Simulation summary

Calculations on Sr$_{3}$O$_{2}$Se in I4/mmm with vdW-DF-cx yield a calculated minimum direct band gap of 2.436 eV.
Calculations on Li$_{2}$SbNbO$_{6}$ in R3 with HSE06@PBE yield a calculated energy band gap of 4.83 eV.
With PBE, we obtain for HfWTi$_{2}$O$_{8}$ in P-4m2 (under biaxial strain of +3% in the (110) plane) (remark: doubtful) a DOS within ~0.4 eV of E$_{F}$ of 0.442 states/eV per atom and a spin polarization ratio near the Fermi energy of 52.29 %.
With PBE, we obtain for Cu$_{2}$InAlO$_{4}$ in C2/m (remark: without LO-TO splitting) an ω$_{max}$(Γ) of 680 cm⁻¹.
With PBEsol, we obtain for MnRhSb$_{6}$ in C2/m a density of 7.514 g/cm³, a ⟨d$_{NN}$⟩ of 2.583 Å, a unit-cell parameter a of 13.03 Å, a b of 9.233 Å, a lattice parameter c of 9.216 Å and a lattice angle β of the conventional cell of 134.9 deg.
Calculations on CrFe$_{2}$Al in Fm-3m with SevenNet-l3i5 (machine-learned potential) yield a formation energy of -0.24 eV/atom.
Calculations on Ge$_{2}$BiSbTe$_{5}$ in R3m with r²SCAN+rVV10 yield a calculated energy band gap of 0.30 eV.
With PBEsol, we obtain for GaBi (gallium bismuthide) in P4/nmm (at the lattice parameters of InBi) a DOS within ~0.4 eV of E$_{F}$ of 0.435 states/eV per atom, a ħω_p (directional average) of 3.806 eV, a basal-plane Drude plasma energy ħω_p of 4.101 eV, a free-carrier plasma energy in the c direction of 3.133 eV, a directionally averaged resistivity–mean free path product of 26.63 10⁻¹⁶ Ω m² and a basal-plane resistivity scaling figure of merit (ρ$_{0λ}$) of 24.27 10⁻¹⁶ Ω m².